Simulation summary

Calculations on CoCp(CO)2 adsorbed on hydroxylated monoclinic HfO2(001), with 7.6 bridging OH per nm² (coverage 0.95 per nm², intact) with RPBE-D3//r²SCAN+rVV10 (remark: not checked against measurements) yield a ΔE_ads (negative means binding) of -0.66 eV. With r²SCAN, we obtain for the Sn-H pair (Sn(Ga)–H(i)) in α-gallium nitride (net spin 0 μB at charge +2 and 1 μB at charge +1, in a metastable form at charge +2) (remark: one charge is never the lowest (negative U); the pair isn't bound at some charges; this method missed its lab check) a (2+/+) defect level above the top of the valence band of 1.72 eV and a (2+/+) defect level below the bottom of the conduction band of 0.64 eV. With optB88-vdW on rev-vdW-DF2 geometries, we obtain for an ordered monolayer of the phosphonic acid C11H23O3P (R-PO(OH)2 → RPO3H* + ½ H2, R = undec-10-enyl) on bare Au(111) (4.58 molecules per nm², 1 per cell) (remark: this kind of calculation missed its lab check; such changes were mostly too negative; noisy by about 0.05 eV; without the herringbone reconstruction) a work function shift relative to the uncoated surface of -0.80 eV. With r²SCAN+rVV10//rev-vdW-DF2, we obtain for N adatom on Ir(111) precovered with 7.8 CO per nm² (1.03 nm² cell) (remark: the same calculation in rev-vdW-DF2 missed its lab check on clean surfaces) an E_form using NH3 gas and H2 gas as references of 0.92 eV and a coverage-induced change in adsorption energy from the clean surface (positive if weaker) of 0.40 eV. With r²SCAN with half a core hole, we obtain for a random O atom in amorphous In-Zn oxide (In:Zn = 1:3) (defect-free) (remark: such values missed their lab check; a learned potential made the glass) a site-averaged O K-edge NEXAFS centroid for the 13 atoms with a first coordination shell of 2 In and 2 Zn (528–548 eV window, 1 eV broadening, calibrated to the experimental peak position of ZnO) of 538.50 eV, a site-averaged O K-edge NEXAFS centroid for the 4 atoms with a first coordination shell of 3 In and 1 Zn (528–548 eV window, 1 eV broadening, calibrated to the experimental peak position of ZnO) of 538.45 eV, a site-averaged O K-edge NEXAFS centroid for the 22 atoms with a first coordination shell of 1 In and 3 Zn (528–548 eV window, 1 eV broadening, calibrated to the experimental peak position of ZnO) of 538.75 eV and a centroid of the O K-edge X-ray absorption spectrum between 528 and 548 eV, broadened by 1 eV, aligned to the experimental peak of ZnO and averaged over the 9 sites where O is coordinated by 4 Zn of 538.89 eV. With HSE06 on r²SCAN geometries, we obtain for an O atom (bonded to 3 In and 1 Ga; 3.24 Å from the defect) at an O vacancy (charge 0; the missing O was bonded to 2 In and 2 Ga; nearest metals Ga at 1.3 Å, In at 1.9 Å, In at 2.2 Å, Ga at 2.6 Å and Ga at 3.6 Å) in In-Ga-O in the amorphous phase (In:Ga at. ratio 1:1) (remark: such values missed their lab check; a learned potential made the glass) a ¹⁷O quadrupolar coupling constant C_Q of 1.86 MHz. With r²SCAN+rVV10, we obtain for Hf(NEtMe)4 adsorbed on bare Ta(110) (coverage 0.81 per nm², intact) a surface deformation energy of 0.77 eV, an E_def(adsorbate) of 1.87 eV, an interaction energy of the deformed adsorbate and surface of -6.02 eV and an E_ads,nl (nonlocal dispersion part of the adsorption energy) of -1.46 eV. With r²SCAN molecular dynamics, we obtain for the recoil ejection of Mo from the surface of surface obtained by adding 1.3 N atoms per nm² to bare Mo(100) (kick along the outward normal to the Mo atom, which has 9 Mo-Mo and 1 Mo-N bonds to the surface and lies 0.60 Å below the highest atom, 0.79 nm² cell at 0 K) (remark: this method missed its lab check on differences between elements' cohesive energies; r2SCAN probably overstates the slab's magnetism) an energy threshold for recoil-induced ejection (E_thr) of 6.62 eV and a ratio of the recoil energy threshold to the removal energy with atoms held fixed of 1.02. With r²SCAN, we obtain for a Ga atom (bonded to 4 O; 3.68 Å from the defect) at interstitial H (charge -1; as H on metal; nearest metals Ga at 1.5 Å, In at 2.3 Å, Ga at 2.3 Å, Ga at 3.5 Å and Ga at 3.5 Å) in amorphous In-Ga oxide (In:Ga = 1:5) (remark: such values missed their lab check; a learned potential made the glass; usually not the lowest form at this charge; includes a lasting rearrangement of the glass) a ⁷¹Ga quadrupole coupling constant (C_Q) of 20.0 MHz and an asymmetry parameter η of the electric field gradient tensor of 0.70. With HSE06 on r²SCAN geometries, we obtain for an O atom (bonded to 3 Ga; 2.75 Å from the defect) at an O vacancy (charge +2; the missing O was bonded to 3 Ga; nearest metals Ga at 1.8 Å, Ga at 2.5 Å, Ga at 2.5 Å, Ga at 2.5 Å and Ga at 3.1 Å) in Ga2O3 with an amorphous structure (remark: such values missed their lab check; a learned potential made the glass; includes a lasting rearrangement of the glass) a ¹⁷O quadrupolar coupling constant C_Q of 6.11 MHz. With harmonic transition-state theory on rev-vdW-DF2, we obtain for the reaction Al(EtCp)Cl2* → Al(EtCp)Cl* + Cl* on Al/Ru-terminated RuAl(110) (remark: this method missed its lab check on barriers) a log10 of the reaction probability per incident gas molecule at 300 °C of 0.0. Calculations on Ru substitution for Si at the (114)[1-10] symmetric tilt GB in C11b-type MoSi2 (substituting on the most open Si site, one solute atom per 0.81 nm²) with r²SCAN (remark: not checked against measurements; may not be fully relaxed; the solute relaxes over 1 Å off that site) yield a segregation energy relative to a substitutional site in bulk MoSi2 (negative = favorable segregation) of -3.25 eV. With rev-vdW-DF2, we obtain for the band of the O-C stretch of CH3 bonded to O (mixed with the bend of OH bonded to Hf and Si; the lower in wavenumber of 2 such; one mode per cell) at the reacting site after the step O-Hf(OMe)3* + H2S → O-Hf(OMe)2(SH)* + MeOH (earlier: Hf(OMe)4 monomer binds at O-H and loses OMe as MeOH) on hydroxylated α-cristobalite SiO2(101) (single silanols, 4.9 OH/nm²) (1.6 nm² cell) (remark: the product may have lower forms) a ⟨d⟩ of the stretching bonds of 1.425 Å. Calculations on the etch step Cl2(g) → Cl (on the site's neighbour Si and the site's own Sn) + Cl (on the site's own Sn), with the surface's Si-Sn (the named bond) parted (the first reaction of Cl2 near the Sn-Si back bond of (*Si)2SnCl2; once the site has reacted with 1 Cl2; Sn in place of the reacting Si atom) on dimerized Si(100)-(2×1) with one terminal Si-Cl bond per dimer atom (1.18 nm² cell) with rev-vdW-DF2//r²SCAN+rVV10 (remark: not checked against measurements; includes the strain of a crowded layer) yield a reactant adsorption energy (negative if bound) of -0.25 eV and a relative energy of the product (separated reactants = 0) of -1.97 eV. Calculations on Ru(PhEt)(chd) adsorbed on Ru(0001) precovered with 7.5 CO per nm² (1.59 nm² cell, PhEt: ethylbenzene, chd: 1,3-cyclohexadiene) with rev-vdW-DF2 yield a q_ads (Bader) of 0.38 e, a work function shift upon adsorption of -1.41 eV and a highest-frequency harmonic mode of the adsorbate of 3111 cm-1. With HISS, we obtain for the Y-vacancy pair (Y(Al)–V(O)) in corundum (alumina) (net spin 1 μB at charge +1 and 0 μB at charge 0) (remark: this method missed its lab check) a (+/0) defect level above the top of the valence band of 5.04 eV and a (+/0) defect level below the bottom of the conduction band of 4.41 eV.